Computed values

Formula; System; Method; Minimum interatomic distance between O of the adsorbed molecule and Ti of the substrate surface [Å]; Ru height of the precursor above the pristine layer's top heavy atom [Å]; Bader net charge of the adsorbate [e]
bare TiN(100); "RuO4 adsorbed on a full inhibitor layer of butanoic acid (bound by nPrCOOH → C4H7O2* + ½ H2; 5.6 per nm²), less one molecule per cell,, 1.78 nm² cell"; r²SCAN+rVV10; 1.77; -3.8; -1.93